Simulation summary

When Pb2CdSnTe4 (space group Cmmm) is calculated with DFT-r2SCAN, the calculated band gap is 0.0 eV.
We ran PBEsol+D3(BJ) on AlGaS2Se (space group Cmc21, no. 36) (+0.8% equibiaxial strain in (010)) and found that its calculated smallest direct gap is 2.298 eV.
When MgZrRhIn (space group F-43m, no. 216) is calculated with optB86b-vdW, the hole mass (harmonic mean over directions) is 0.777 m_e, the shear modulus (Hill average) is 45.15 GPa, the Young's modulus (Hill average) is 120.5 GPa, the elastic constant C11 is 145.7 GPa and the elastic constant C12 is 109.7 GPa.
When ScC2 (space group C2/m, no. 12) is calculated with PET-OMat-S (machine-learned potential), the bulk modulus is 97 GPa.
We ran DFT (LDA) on RbRuS2 (space group C2/c, no. 15) (external pressure of 3 GPa) (remark: doubtful: the average over energy may be far from the value at the Fermi level itself, and can even change the other way) and found that its density of states within about 0.2 eV of the Fermi level is 0.569 states/eV per atom.
When CHF3 (space group P63) (at 8 GPa) is calculated with r2SCAN+rVV10, the mean electron mass is 2.24 m_e.
We ran PET-OMat-S (machine-learned potential) on TiTa6Nb2 (space group P-3m1) and found that its energy of formation is 0.0 eV/atom.
We ran DFT-r2SCAN on La2RhIn8 (space group P4/mmm, no. 123) (sheared by +1.5% between the [001] and [110] axes) and found that its calculated band gap is 0.0 eV.
When ordered Mg0.6Zn0.4S0.2Te0.8 (space group R3m, no. 160) is calculated with PET-OMAD-S (machine-learned potential), the volume is 29 Å³/atom.
When MgCdSe2 (space group Amm2) is calculated with DFT-r2SCAN, the calculated smallest direct gap is 1.906 eV.
We ran DFT-PBEsol on NiRu7 (space group P-6m2, no. 187) (-1.5% biaxial (10-10) strain at constant perpendicular cell length) and found that its reflectance at 589 nm is 69.31 %, its refractive index at 589 nm is 4.964, its extinction coefficient at 589 nm is 5.397, its refractive index at 193 nm is 0.797 and its extinction coefficient at 193 nm is 2.730.
When In4GaP4Bi (space group R3m, no. 160) (-3% biaxial (0001) strain at constant perpendicular cell length) is calculated with SCAN+rVV10, the density of states within about 0.2 eV of the Fermi level is 0.152 states/eV per atom.
When ordered Mg0.75Zn0.25O (space group Cmmm, no. 65) is calculated with DFT-PBEsol, the bulk modulus is 164 GPa.
We ran vdW-DF3-opt1 on Hf3Te4 (space group R-3m, no. 166) and found that its density of states within about 0.2 eV of the Fermi level is 0.893 states/eV per atom.
We ran PET-MAD-S 1.6 (machine-learned potential) on Y2Sc2BiS3 (space group Cmmm, no. 65) and found that its lowest optical phonon at the zone centre (negative if imaginary) is 65.26 cm⁻¹.
We ran DFT-r2SCAN on Ga4AlN2As3 (space group R3m) (at 5 GPa) and found that its change in volume is -4.628 %.